Calculated properties

Compound & System & Functional & Remark & Result \\
\hline
unsupported 6-cation-layer slab model of the rutile (P42/mnm) TiO$_2$ (100) surface & 2×2 cell, with 5 H2O taken up on each face per 54 Å² cell & one-shot HSE06 on r2SCAN+rVV10 orbitals and geometries & not checked against measurements; some molecules are loosely bound and turn easily; sensitive to the arrangement of H; one-shot gaps come out too wide in this compound; the k-mesh can miss a band edge & E$_{ea}$ averaged over the two sides 3.04 eV; calculated band gap E$_g$ (counting any surface states) 4.1 eV \\
O-vacancy defect in a sandwich of Pt(111), amorphous Al$_2$O$_3$ and Pt(111) & 2.2 Å from the electrode's outer plane at interface 2, at a site bonded to 2 Al + 1 Pt, 9.9×10¹³ per cm² & DFT (PBEsol) & one site in one model; another form of the defect shifts it differently; only its sign was checked against measurements & shift in electron barrier height (positive if the EWF increases) -0.46 eV \\
CH$_3$CH$_2$CH$_2$CH* dissociation to CH$_3$CH$_2$CH$_2$C* + H* at the (0001) surface of ruthenium & - & rev-vdW-DF2 & this method missed its lab check & activation barrier relative to the adsorbed reactant 0.02 eV \\
α-cristobalite SiO$_2$ cut along the (101) plane and hydroxylated to 4.9 Q³ Si–OH groups per nm² & etch step (*O)Si(OH)3 + H3PO4(g) → *OH + Si(OH)3(OPO(OH)2)(g) (H3PO4 breaking the last Si-O back bond; once the site has reacted with 2 H2O), 1.63 nm² cell & HSE06-D3(BJ)//r2SCAN+rVV10 with a CCSD(T) cluster correction & not checked against measurements & initial-state adsorption energy E$_{ad}$ (negative for binding) -1.35 eV; overall reaction energy (isolated reactants to isolated products) 0.60 eV \\